First-principles data

According to r2SCAN, a neutral iron-on-cobalt antisite in orthorhombic FeCoPd (Imm2) (27-atom simulation cell) has a DOS within ~0.4 eV of E_F of 0.757 states/eV per atom, an electron spin polarization in an energy window around E_F of -67.08 %, a total spin magnetic moment of the cell of 46.78 μ_B and a maximum spin magnetic moment on a single atom of 3.020 μ_B.

At the PET-MAD-S 1.6+D3(BJ) (machine-learned potential) level, the tetragonal CdZn₂S₃(1 0 0) surface (I-4m2) (3.9 Å thin film) shows a surface energy γ of 0.6 J/m2.

At the HSE06@PBE level, the (1 0 0) facet of tetragonal HfO₂ (hafnia) (P4₂/nmc) (3.6 Å thin film) shows an ionisation energy of 7.4 eV.

According to RPBE, trigonal ordered Hf₀.₅Zr₀.₅S₁.₅Te₀.₅ (P3m1) has a DOS within ~0.4 eV of E_F of 0.206 states/eV per atom.

According to optB88-vdW, a neutral Te vacancy (site 2 of 4) in W3MoSe4Te4 (Pm) (24-atom cell) has a total spin magnetic moment of the cell of 0.000 μ_B and a maximum spin magnetic moment on a single atom of 0.001 μ_B.

At the HSE06@PBE level, the CuPt-ordered InP₀.₅As₀.₅(11-20) surface (4.2 Å thin film) shows a conduction band minimum below the vacuum level of 3.3 eV.

At the rVV10 level, Ti4S2Se3Te3 (P3m1) shows a DOS within ~0.4 eV of E_F of 0.721 states/eV per atom.

According to HSE06@PBE, the orthorhombic ordered Mg₀.₅Cd₀.₅Se(0 1 0) surface (Pmn2₁) (8.5 Å thin film) has an ionisation energy of 6.7 eV.

According to LDA, an atomically thin sheet of monoclinic PdSeO₃ (palladium selenite) (P2₁/m) (1-layer-thick film) (remark: doubtful: it includes the strain energy of another functional's geometry) has a cleaving energy of 0.4 J/m2.

At the PBE level, the (001) surface of BiGaO3 (C2/m) (13.8 Å film) shows a conduction band minimum below the vacuum level of 3.1 eV.

At the PBEsol level, a neutral Si vacancy (site 2 of 4) in Ge3Si2 (Cm) (30-atom cell, Si-rich) (remark: doubtful) shows an E_f of 2.4 eV.

At the r2SCAN level, the chalcopyrite cadmium germanium phosphide(1 1 0) surface (6.1 Å thin film) shows a surface energy γ of 0.7 J/m2.

At the PBEsol level, a gallium atom occupying a zinc lattice site in smithsonite (zinc carbonate) (1 out of 8) shows a unit-cell edge length a of 4.672 Å, a lattice parameter c of 15.02 Å, an average bond length at the dopant site (6 nearest neighbors) of 2.149 Å and a relative change in volume per atom of 1.225 %.

At the LDA level, an atomically thin sheet of P-gold monobromide (3-layer slab) shows an ionisation energy of 5.5 eV.

According to r2SCAN+D3(BJ), an atomically thin sheet of monoclinic MoSSe (Cm) (1-layer-thick film) has a conduction band minimum below the vacuum level of 4.2 eV.

According to RPBE, a niobium atom occupying a hafnium lattice site in tetragonal Hf₂Au (I4/mmm) (25% Nb doping) has a DOS within ~0.4 eV of E_F of 0.806 states/eV per atom.

At the PBE+D3(BJ) level, the neutral sulfur vacancy (site 2 of 3) in trigonal ordered NbS₁.₅Se₀.₅ (P3m1) (24-atom simulation cell) (remark: doubtful) shows a DOS within ~0.4 eV of E_F of 0.574 states/eV per atom.

At the PBEsol level, the orthorhombic copper diselenide(1 0 0) surface (15.0 Å thin film) shows a surface energy γ of 0.5 J/m2.

At the MACE-MPA-0 (machine-learned potential) level, the L10 MnGa(1 1 0) surface (P4/mmm) (5.7 Å thin film) shows a surface energy γ of 1.3 J/m2.

According to r2SCAN, Cl substituting for N (site 1 of 3) in Zr4CN3 (P2/m) (1 in 12) has a unit-cell edge length a of 5.597 Å, a b of 3.237 Å, a lattice parameter c of 5.609 Å, an average bond length at the dopant site (6 nearest neighbors) of 2.517 Å and a relative change in volume per atom of 3.046 %.

At the PBE level, the (1 1 0) facet of tetragonal MoN (molybdenum mononitride) (I4/mmm) (6.0 Å thin film) shows a surface energy γ of 1.6 J/m2.

At the PBEsol level, a neutral N interstitial in YScIn2N4 (Pmmm) (32-atom cell, from the pure elements) shows an E_f of 2.1 eV.

At the PBEsol level, the tetragonal SrCaSbI(1 1 0) surface (P4/mmm) (6.6 Å thin film) shows a conduction band minimum below the vacuum level of 3.1 eV.

At the r2SCAN+rVV10 level, orthorhombic NiCo₂Si₆ (Immm) (remark: doubtful: it includes the strain energy of another functional's geometry) shows an enthalpy of formation of -0.4 eV atom⁻¹.

According to PBE, the orthorhombic NbMo(0 1 0) surface (Cmmm) (11.5 Å thin film) has a mean distance to the closest neighbouring atom of 2.741 Å, a film thickness t from the outermost nuclear positions of 9.214 Å and a shortest interatomic distance of 2.687 Å.

According to PBEsol, a neutral Zn vacancy (site 1 of 3) in Mg3Zn3Se5O (R3) (24-atom cell, from the pure elements) has an E_f of 3.4 eV.

At the r2SCAN+rVV10 level, an atomically thin sheet of rhombohedral GeSb₂Se₄ (R3m) (1-layer-thick film) (remark: doubtful) shows a conduction band minimum below the vacuum level of 5.6 eV.

According to r2SCAN+D3(BJ), an atomically thin sheet of monoclinic ordered Hf₀.₅Ti₀.₅Se₂ (C2/m) (3-layer slab) has a cleaving energy of 0.4 J/m2.

At the PBE+rVV10L level, Se substituting for P in BaPtP (P213) (1 in 16) (remark: doubtful: it includes the strain energy of another functional's geometry) shows a substitution energy of 0.1 eV.

According to revPBE+D3(BJ), the hexagonal cadmium telluride(11-20) surface (7.0 Å thin film) has a conduction band minimum below the vacuum level of 3.1 eV. As measured, CdTe (cubic, F-43m) has an electron affinity of 4.28 eV.

According to vdW-DF-C09, an atomically thin sheet of α-titanium nitride bromide (Pmmn) (1-layer-thick film) has a conduction band minimum below the vacuum level of 5.5 eV.

At the LDA level, the tetragonal FeCoPtNi(1 1 0) surface (P4mm) (7.3 Å thin film) (remark: doubtful) shows a total magnetic moment per atom of 1.4 μB/atom.